Calculated properties

compound  symmetry  theory  remark  result
YMg2Pt  Cmcm  r²SCAN  -  CIELAB lightness L* 82; CIELAB a* (+ red, − green) -1; b* value 5; chroma in the CIE L*a*b* colour space 5
neptunium pentoxide (Np2O5)  C2/c  r²SCAN  -  energy offset ΔE to the next same-spin valence band 0.01 eV
YInSeS  P-6m2  r²SCAN+rVV10  -  electric field gradient V_zz at Y 0.90 ×10²¹ V/m²; η of the EFG at Y 0.00; electric field gradient V_zz at Se 4.03 ×10²¹ V/m²; η of the EFG at Se 0.00; electric field gradient V_zz at S 0.87 ×10²¹ V/m²; η of the EFG at S 0.00
Ca2VO3(AsO4)  Cm  r²SCAN  -  electron effective mass at 20° from the normal to the ab plane 6.2 m_0; electron m* (∥ b) 12 m_0; m_e* (20° from [100]) 19 m_0
potassium hexafluoroplatinate(IV) (K2PtF6)  P-3m1  r²SCAN  -  electric field gradient V_zz at K -0.30 ×10²¹ V/m²; η of the EFG at K 0.00; K quadrupolar coupling constant C_Q (absolute value) 0.430 MHz; highest-frequency K NQR line 0.215 MHz; electric field gradient V_zz at F 21.4 ×10²¹ V/m²; η of the EFG at F 0.06
Ca2IrO4  P-62m  r²SCAN  -  bulk resistivity times mean free path along the axis where the product is largest 632 ×10⁻¹⁶ Ω m²; spin polarization of the current -79 %
MgNiGa4O8  R3m  r²SCAN+U  -  conduction-band effective mass 0.28 m_0
ScCuGa2  Cmcm  r²SCAN  metallic, and in good metals electrons carry most of the heat  Wiedemann–Franz estimate of κ_e at T = 300 K 31 W/m·K; bulk/shear modulus ratio 1.67; longitudinal elastic wave velocity (v_l) 5.39 km/s; transverse sound velocity 3.11 km/s; Debye-averaged speed of sound 3.46 km/s; Debye temperature (Θ_D) 410 K; minimum lattice contribution to the thermal conductivity 1.0 W/m·K
V5Ru4Pt  P4/mmm  r²SCAN  -  bulk elastic modulus 224 GPa
Ce2CuBr8  P1  r²SCAN+rVV10  -  copper site moment 0.47 μ_B
La2TiIr3Ge4  P-4m2  r²SCAN  -  bulk resistivity times mean free path along the axis where the product is largest 30.6 ×10⁻¹⁶ Ω m²
CaAu2Si2  I4/mmm  r²SCAN  -  absorptive part of the interband relative permittivity at 0.5 eV 14; absorptive part of the interband relative permittivity at 0.75 eV 21; absorptive part of the interband relative permittivity at 1 eV 20; absorptive part of the interband relative permittivity at 1.25 eV 12; absorptive part of the interband relative permittivity at 1.5 eV 12; absorptive part of the interband relative permittivity at 2 eV 9.0
Y3InO  C2/c  r²SCAN  -  absorptive part ε_2 of the interband dielectric function averaged from 800 to 2500 nm 26
BiTiTaO6  P-31c  r²SCAN  -  NN Ti–O separation 1.96 Å; NN Ta–O separation 1.98 Å; NN Bi–O separation 2.38 Å
Ca2MgS3  P-3m1  r²SCAN + SOC  -  spin-orbit split-off energy 0.090 eV; hole-band spin splitting 0.00 meV; VB spin-splitting coefficient α 0.00 eV Å; energy separation of the spin-split conduction bands 0.00 meV; spin-splitting coefficient α_CB 0.00 eV Å
Ba2Au7As  P-4m2  r²SCAN  -  average volume per atom 24.5 Å3/atom